Simulation summary

decomposition of surface-bound AlHCl2 to surface-bound AlHCl and chlorine adatom on Ru(0001) by r2SCAN+rVV10//rev-vdW-DF2 (remark: the same calculation in rev-vdW-DF2 missed its lab check; the saddle is mainly another motion than the bond's breaking) -> reaction barrier measured from the adsorbed reactant 0.07 eV, ETS relative to the gas-phase reactant -3.28 eV
surface reaction cyclo[CCCH(O)CCHCH](a) → CCHCHCCCHO(a) on the Mo(111) facet by r2SCAN+rVV10//rev-vdW-DF2 (remark: the same calculation in rev-vdW-DF2 missed its lab check) -> reaction barrier measured from the adsorbed reactant 0.20 eV
decomposition of surface-bound AlCl2 to surface-bound AlCl and chlorine adatom on Rh(111) by rev-vdW-DF2 (remark: this method missed its lab check) -> reaction barrier measured from the adsorbed reactant 0.17 eV